Calculated properties

Formula & System & Method & Remark & Result \\
\hline
gaseous Al(CF3)Cl & name: chloro(trifluoromethyl)aluminium & PBE0-D3(BJ)//ωB97X-D3(BJ) & not checked against measurements & vertical IP 8.92 eV; adiabatic ionization energy (rearranged cation) 6.67 eV; EA_vert 1.78 eV; adiabatic electron affinity 2.27 eV; vertical electron detachment energy of the anion 2.73 eV \\
gaseous SiI(NMe2) & name: (dimethylamido)iodosilicon & B2GP-PLYP-D3(BJ)//ωB97X-D3(BJ) & not checked against measurements & vertical IP 8.46 eV; ionization energy (adiabatic) 8.11 eV; EA_vert 0.08 eV; adiabatic electron affinity 0.64 eV; vertical electron detachment energy of the anion 1.42 eV \\
gaseous Ir(acac)(CO) & name: (acetylacetonato)(carbonyl)iridium & PBE0-D3(BJ)//ωB97X-D3(BJ) & not checked against measurements & vertical IP 7.52 eV; ionization energy (adiabatic) 7.41 eV; EA_vert 1.15 eV; adiabatic electron affinity 1.58 eV; vertical electron detachment energy of the anion 2.21 eV \\
gaseous Si(vinyl)F & name: fluoro(vinyl)silicon & r²SCAN-D4//ωB97X-D3(BJ) & not checked against measurements & vertical IP 8.80 eV; ionization energy (adiabatic) 8.45 eV; EA_vert 0.73 eV; adiabatic electron affinity 1.02 eV; vertical electron detachment energy of the anion 1.13 eV \\
gaseous MoCl(NH2) & name: amidochloromolybdenum & B2GP-PLYP-D3(BJ)//ωB97X-D3(BJ) & not checked against measurements & vertical IP 8.08 eV; ionization energy (adiabatic) 7.64 eV \\
gaseous AlCl3(NMe3) & name: trichloro(trimethylamine)aluminium & r²SCAN-D4//ωB97X-D3(BJ) & not checked against measurements & vertical IP 9.98 eV; adiabatic ionization potential (cation consists of loosely bound fragments) 9.03 eV; adiabatic electron affinity (anion is a weakly bound complex of fragments) 0.46 eV; E(neutral) − E(anion) at the optimised anion geometry (weakly bound fragments) 3.65 eV \\
gaseous SnMe2(OMe) & name: methoxodimethyltin & PBE0-D3(BJ)//ωB97X-D3(BJ) & not checked against measurements & vertical IP 7.42 eV; ionization energy (adiabatic) 6.51 eV; EA_vert 1.19 eV; adiabatic electron affinity 1.84 eV; vertical electron detachment energy of the anion 2.36 eV \\
gaseous Si(vinyl)Cl & name: chloro(vinyl)silicon & r²SCAN-D4//ωB97X-D3(BJ) & not checked against measurements & vertical IP 8.67 eV; ionization energy (adiabatic) 8.24 eV; EA_vert 1.07 eV; adiabatic electron affinity 1.37 eV; vertical electron detachment energy of the anion 1.52 eV \\
gaseous CoCl2(OH2) & name: aquadichlorocobalt & B2GP-PLYP-D3(BJ)//ωB97X-D3(BJ) & not checked against measurements & vertical IP 10.11 eV; ionization energy (adiabatic) 9.50 eV; EA_vert 1.80 eV; adiabatic electron affinity (anion is a weakly bound complex of fragments) 2.36 eV; E(neutral) − E(anion) at the optimised anion geometry (weakly bound fragments) 3.31 eV \\
gaseous TiCp(OH)3 & name: (cyclopentadienyl)trihydroxotitanium & ωB97M-V//ωB97X-D3(BJ) & not checked against measurements & vertical IP 9.14 eV; ionization energy (adiabatic) 8.28 eV; adiabatic electron affinity 0.72 eV; vertical electron detachment energy of the anion 1.34 eV \\
gaseous TiCl3(OSiMe3) & name: trichloro(trimethylsiloxo)titanium & B2GP-PLYP-D3(BJ)//ωB97X-D3(BJ) & not checked against measurements & vertical IP 10.77 eV; ionization energy (adiabatic) 9.64 eV; EA_vert 1.38 eV; adiabatic electron affinity 2.12 eV; vertical electron detachment energy of the anion 2.69 eV \\
gaseous Fe(acac) & name: (acetylacetonato)iron & ωB97M-V//ωB97X-D3(BJ) & not checked against measurements; a ground state's spin is unsure & vertical IP 6.42 eV; ionization energy (adiabatic) 6.07 eV; adiabatic electron affinity 0.65 eV \\
gaseous SiCl2Br2 & name: dibromodichlorosilane & CCSD(T)//ωB97X-D3(BJ) & - & vertical IP 11.03 eV; ionization energy (adiabatic) 10.55 eV \\
gaseous AlMe2(OSiH3) & name: dimethyl(siloxo)aluminium & r²SCAN-D4//ωB97X-D3(BJ) & not checked against measurements & vertical IP 9.31 eV; ionization energy (adiabatic) 8.92 eV; adiabatic electron affinity 0.28 eV; vertical electron detachment energy of the anion 1.13 eV \\
gaseous HfF4(PH3) & name: tetrafluoro(phosphine)hafnium & B2GP-PLYP-D3(BJ)//ωB97X-D3(BJ) & not checked against measurements & vertical IP 11.66 eV; adiabatic ionization potential (cation consists of loosely bound fragments) 9.76 eV; adiabatic electron affinity 0.17 eV; vertical electron detachment energy of the anion 1.26 eV \\
gaseous Si(iPr)3 & name: triisopropylsilicon & r²SCAN-D4//ωB97X-D3(BJ) & not checked against measurements & vertical IP 6.92 eV; ionization energy (adiabatic) 5.95 eV; EA_vert 0.35 eV; vertical electron detachment energy of the anion 1.39 eV \\
gaseous Mo(NH2)2 & name: diamidomolybdenum & CCSD(T)//ωB97X-D3(BJ) & not checked against measurements & vertical IP 7.27 eV; ionization energy (adiabatic) 6.90 eV; EA_vert 0.48 eV; adiabatic electron affinity 0.58 eV; vertical electron detachment energy of the anion 0.54 eV \\
gaseous PtMe3 & name: trimethylplatinum & r²SCAN-D4//ωB97X-D3(BJ) & not checked against measurements & vertical IP 7.37 eV; ionization energy (adiabatic) 6.50 eV; EA_vert 0.83 eV; adiabatic electron affinity 1.75 eV; vertical electron detachment energy of the anion 2.39 eV \\
gaseous GeF4(thf) & name: tetrafluoro(tetrahydrofuran)germanium & r²SCAN-D4//ωB97X-D3(BJ) & not checked against measurements & vertical IP 10.78 eV; adiabatic ionization potential (cation consists of loosely bound fragments) 9.37 eV; adiabatic electron affinity (anion is a weakly bound complex of fragments) 1.28 eV; E(neutral) − E(anion) at the optimised anion geometry (weakly bound fragments) 3.80 eV \\
gaseous RuH2(CO) & name: carbonyldihydridoruthenium & ωB97M-V//ωB97X-D3(BJ) & not checked against measurements & vertical IP 8.52 eV; EA_vert 0.39 eV; adiabatic electron affinity 1.01 eV; vertical electron detachment energy of the anion 2.36 eV \\
gaseous CI3 & name: triiodomethyl radical & B2GP-PLYP-D3(BJ)//ωB97X-D3(BJ) & not checked against measurements & vertical IP 7.34 eV; EA_vert 1.26 eV; adiabatic electron affinity 2.38 eV; vertical electron detachment energy of the anion 3.07 eV \\
gaseous GeH2(OH) & name: dihydrido(hydroxo)germanium & r²SCAN-D4//ωB97X-D3(BJ) & not checked against measurements & vertical IP 8.58 eV; ionization energy (adiabatic) 7.64 eV; EA_vert 0.84 eV; adiabatic electron affinity 1.61 eV; vertical electron detachment energy of the anion 2.35 eV \\
gaseous MoI5 & name: molybdenum pentaiodide & B2GP-PLYP-D3(BJ)//ωB97X-D3(BJ) & not checked against measurements & vertical IP 7.80 eV; adiabatic electron affinity 3.68 eV \\
gaseous ZnMe(NEt2) & name: (diethylamido)(methyl)zinc & ωB97M-V//ωB97X-D3(BJ) & not checked against measurements & vertical IP 7.39 eV; ionization energy (adiabatic) 7.18 eV \\
gaseous GeO(OH)2 & name: dihydroxooxogermanium & PBE0-D3(BJ)//ωB97X-D3(BJ) & not checked against measurements & vertical IP 10.51 eV; ionization energy (adiabatic) 10.08 eV; EA_vert 0.39 eV; adiabatic electron affinity 1.48 eV; vertical electron detachment energy of the anion 2.78 eV \\
gaseous RhI3 & name: rhodium triiodide & ωB97M-V//ωB97X-D3(BJ) & not checked against measurements; a ground state's spin is unsure & vertical IP 8.81 eV; adiabatic ionization energy (rearranged cation) 8.76 eV; adiabatic electron affinity 3.93 eV \\
gaseous AlMe2(NHMe) & name: dimethyl(methylamido)aluminium & PBE0-D3(BJ)//ωB97X-D3(BJ) & - & vertical IP 8.59 eV \\
gaseous Ir(PF3)3 & name: tris(trifluorophosphine)iridium & ωB97M-V//ωB97X-D3(BJ) & not checked against measurements & vertical IP 8.15 eV; ionization energy (adiabatic) 7.42 eV; EA_vert 2.22 eV; adiabatic electron affinity 3.25 eV; vertical electron detachment energy of the anion 4.22 eV \\
gaseous Nb(NtBu)H & name: (tert-butylimido)hydridoniobium & ωB97M-V//ωB97X-D3(BJ) & not checked against measurements & vertical IP 6.60 eV; ionization energy (adiabatic) 6.51 eV \\
gaseous CuCl2 & name: copper dichloride & B2GP-PLYP-D3(BJ)//ωB97X-D3(BJ) & - & vertical IP 10.41 eV \\
gaseous Ge(SH)3 & name: tris(sulfanyl)germanium & ωB97M-V//ωB97X-D3(BJ) & not checked against measurements & vertical IP 8.03 eV; ionization energy (adiabatic) 7.00 eV; EA_vert 2.03 eV; adiabatic electron affinity 2.87 eV; vertical electron detachment energy of the anion 3.57 eV \\
gaseous Mg(NMe2)2 & name: bis(dimethylamido)magnesium & r²SCAN-D4//ωB97X-D3(BJ) & not checked against measurements & vertical IP 6.72 eV; ionization energy (adiabatic) 6.74 eV; adiabatic electron affinity 0.67 eV; vertical electron detachment energy of the anion 1.21 eV \\